First-principles data

According to r2SCAN+rVV10, VFeSb [F-43m] has a bulk modulus of 72 GPa.
At the r2SCAN level, EuPdGe [Pnma] shows a bulk modulus of 82 GPa.
At the PBE level, SrOs3Ir3As4 [P-6m2] shows a bulk modulus of 208 GPa.
According to r2SCAN, Ti3AlN [Cmcm] has a bulk modulus of 156 GPa.
According to PBE, TbRhIn [P-62m] has a bulk modulus of 98 GPa.
At the r2SCAN+rVV10 level, RbPtAuSe2 [Cmcm] shows a bulk modulus of 34 GPa.
At the r2SCAN level, Sr2Bi [I4/mmm] shows a bulk modulus of 27 GPa.
According to r2SCAN+rVV10, SrZnF4 [I4_1/a] has a bulk modulus of 68 GPa.
According to PBE, CrMo2O6 [P2_1/c] has a bulk modulus of 222 GPa.
At the r2SCAN level, RePd7 [Fm-3m] shows a bulk modulus of 210 GPa.
At the r2SCAN level, La5HgN2 [Cmmm] shows a bulk modulus of 66 GPa.
At the r2SCAN level, TlInZr2Te4 [P-3m1] shows a bulk modulus of 37 GPa.
According to r2SCAN, La3Pd3Bi4 [I-43d] has a bulk modulus of 71 GPa.
At the r2SCAN level, LuRu2C2 [P-3m1] shows a bulk modulus of 225 GPa.
At the r2SCAN level, La3RhAu5 [Amm2] shows a bulk modulus of 79 GPa.
At the r2SCAN level, Nb4C3 [R-3m] shows a bulk modulus of 268 GPa.